Compound  Space group  Method  Remark  Enthalpy of formation [eV atom⁻¹]
Pt₄AsP₆N  P1, no. 1  PET-OMAD-S (machine-learned potential)  -  -0.54
B₇NP₆  I-4m2, no. 119  AM05  doubtful: it includes the strain energy of another functional's geometry  -0.39
BaRhSnGe₂  I4mm, no. 107  BEEF-vdW  -  -0.54
TaW2  Cmmm  WC  doubtful: it includes the strain energy of another functional's geometry  -0.10